DFT results

Within r²SCAN+rVV10, CdBaCl4 (space group P4/nbm, #125) is found to have an EFG tensor eigenvalue Vzz for Ba of 3.18 ×10²¹ V/m², a Ba-site field-gradient asymmetry parameter of 0.00, a magnitude of the Ba quadrupole coupling constant of 18.2 MHz, a highest Ba NQR frequency of 9.09 MHz, an EFG tensor eigenvalue Vzz for Cd of -5.24 ×10²¹ V/m² and a Cd-site field-gradient asymmetry parameter of 0.00. Within r²SCAN, Zr3Ag3S8 (space group R-3m, #166) is found to have an optical absorption per unit volume of a small spherical particle in water between 400 and 700 nm of 11 μm²/μm³ and an optical absorption per unit volume of a small spherical particle in water between 700 and 1350 nm of 3.5 μm²/μm³. Within r²SCAN, Zn2Pt3Hf3 (space group P63/mcm, #193) is found to have a hafnium 5d occupation number per atom of 3.0, a DOS-weighted average of E − EF over occupied Hf 5d states of -2.74 eV, a platinum 5d occupation number per atom of 8.9, a DOS-weighted average of E − EF over occupied Pt 5d states of -4.08 eV, a zinc 3d occupation number per atom of 10 and a DOS-weighted average of E − EF over occupied Zn 3d states of -7.42 eV. Al3PtZr3 (space group Cmcm, #63) was studied in r²SCAN, where its first-neighbor distance r(Pt–Al) equals 2.45 angstrom, its nearest-neighbour Al–Al distance equals 2.55 angstrom and its first-neighbor distance r(Zr–Al) equals 2.85 angstrom.